Computed values

PBEsol on rescaled r2SCAN geometries (VASP) predicts that Sc_Ru at the ISF on the (111) plane in cubic ruthenium (Fm-3m, cubic) (remark: not checked against measurements) has a segregation energy at the site closest to the fault plane (negative = bound) of 0.415 eV and a segregation energy at the lowest-energy site near the fault (negative = bound) of -0.114 eV.